Calculated properties

HSE06 with spin-orbit coupling where it matters, at 300 K predicts that wurtz-stannite Cu2HgSe4Si has a hole density-of-states effective mass (HSE06) of 0.71 mₑ.

HSE06 with spin-orbit coupling where it matters, at 300 K predicts that rock-salt BaTe has a hole density-of-states effective mass (HSE06) of 0.86 mₑ.

HSE06 with spin-orbit coupling where it matters, at 300 K gives Ag3P7Pb (#11) a hole density-of-states effective mass (HSE06) of 1.69 mₑ.

HSE06 with spin-orbit coupling where it matters, at 300 K gives Ag3As7Sn (#11) a hole density-of-states effective mass (HSE06) of 1.14 mₑ.

HSE06 with spin-orbit coupling where it matters, at 300 K predicts that Ba3OsN3 (P63/m) (carriers: holes) (remark: without spin-orbit coupling) has a hole density-of-states effective mass (HSE06) of 2.30 mₑ.

HSE06 with spin-orbit coupling where it matters, at 300 K gives HfN4Zr2 (#62) (carriers: holes) a hole density-of-states effective mass (HSE06) of 0.79 mₑ.

HSE06 with spin-orbit coupling where it matters, at 300 K gives Mg3Zn2Te5 (I-4m2) a hole density-of-states effective mass (HSE06) of 0.90 mₑ.

HSE06 with spin-orbit coupling where it matters, at 300 K gives CuHg2InS4 (#31) a hole density-of-states effective mass (HSE06) of 1.29 mₑ.

HSE06 with spin-orbit coupling where it matters, at 300 K gives Ag2MgS4Si (#121) a hole density-of-states effective mass (HSE06) of 2.97 mₑ.

HSE06 with spin-orbit coupling where it matters, at 300 K predicts that CuAu-ordered AlAs2Ga has a hole density-of-states effective mass (HSE06) of 0.60 mₑ.

HSE06 with spin-orbit coupling where it matters, at 300 K predicts that AsBeGeP (#24) has a hole density-of-states effective mass (HSE06) of 0.36 mₑ.

HSE06 with spin-orbit coupling where it matters, at 300 K gives CdInSbTe (R3m) a hole density-of-states effective mass (HSE06) of 0.26 mₑ.

HSE06 with spin-orbit coupling where it matters, at 300 K predicts that Cu2MgSnTe4 (I-42m) has a hole density-of-states effective mass (HSE06) of 0.68 mₑ.

HSE06 with spin-orbit coupling where it matters, at 300 K predicts that defect chalcopyrite CdAl2Te4 (I-4) has a hole density-of-states effective mass (HSE06) of 0.57 mₑ.

HSE06 with spin-orbit coupling where it matters, at 300 K predicts that Al2Cu2S3Te (#5) has a hole density-of-states effective mass (HSE06) of 1.07 mₑ.

HSE06 with spin-orbit coupling where it matters, at 300 K gives CdInPS (R3m) a hole density-of-states effective mass (HSE06) of 0.57 mₑ.